Li2Pt in P6/mmm, (11-20) surface, 8.3 Å film by PBEsol -> WF 3.45 eV
4H-SnS2 in P63mc, sheet, 2 layers by PBE+D3(BJ) -> E_vac − E_CBM 5.28 eV [experimental value: SnS2 (P-3m1): electron affinity 4.16 eV (single crystal, 300 K, slight surface contamination, possible band bending, XPS and IPES)]
Zr2RuC in P63/mmc, neutral C vacancy, 32-atom cell, from the pure elements by MACE-MPA-0 (machine-learned potential) -> E_form 2.06 eV
NaHS, (100) film, about 11 Å thick (on the ordered crystal's own axes), with Ag for the outermost Na by PBEsol -> E_vac − E_CBM 4.01 eV
TiNbB2 in Amm2, niobium-site molybdenum, 1 in 7 by BLYP -> density of states within about 0.4 eV of the Fermi energy 0.405 states/eV per atom
SnGe2SeTe2 in P3m1 by HSE06@PBE -> calculated E_gap 0.79 eV
As3SbSeTe5 in P1, P substituting for Te (site 4 of 5), 1 in 15 by PBEsol -> a-axis length 4.022 Å, cell length b 6.988 Å, unit cell dimension c 9.846 Å, doped-site bond distance d_avg, averaged over the 6 nearest neighbours 2.798 Å, atomic volume change ΔΩ/Ω0 -2.211 %
WZ AlAs (11-20) surface, 6.0 Å film by PBEsol -> ionization potential (IP) 5.47 eV [experimental value: AlAs (F-43m): ionisation energy 6 eV]
In2SbAsSeTe5 in Pm by LDA (remark: doubtful) -> density of states within about 0.4 eV of the Fermi energy 0.261 states/eV per atom
CoC2N2S2 in C2/m, sheet, 2 layers by rVV10 -> maximum spin magnetic moment on a single atom 0.753 μ_B
TiW2 (100) surface in Fmmm, 6.3 Å film by SevenNet-l3i5 (machine-learned potential) -> surface energy γ 4.00 J/m²
ordered Ta0.5Nb0.5N (11-20) surface in P-6m2, 4.4 Å film by PBEsol -> nearest-neighbor distance averaged over all atoms 2.094 Å, vertical distance between the film's topmost and bottommost nuclei 2.771 Å, shortest interatomic contact 2.039 Å
beta′-MgAg by PET-MAD-S 1.6 (machine-learned potential) -> GH 28.71 GPa, E_Hill 75.11 GPa, elastic stiffness c11 80.17 GPa, elastic stiffness c12 57.74 GPa, elastic stiffness c44 52.79 GPa, νH 0.308 [experimental value: C11 85.35 GPa (beta', single crystal, 200 K), C12 57.65 GPa (beta', single crystal, 200 K), C44 47.55 GPa (beta', single crystal, 300 K)]
MgZnSiO4 in I2_12_12_1, zinc-site indium, 1 in 4 by mBJ (remark: doubtful) -> total spin moment per cell 1 μ_B, maximum spin magnetic moment on a single atom 0.437 μ_B
GaLu3O6 in R3 by PBEsol -> calculated density 9.415 g/cm^3, nearest-neighbor distance averaged over all atoms 2.067 Å, a-axis length 5.434 Å, unit cell dimension c 14.29 Å, average distance from Lu to its 6 nearest neighbors 2.206 Å
InGa3Se4 in P3m1, Sn substituting for Ga (site 3 of 3), 16.7% Sn by PBE+D3(BJ) (remark: doubtful) -> total spin moment per cell 0.155 μ_B, maximum spin magnetic moment on a single atom 0.020 μ_B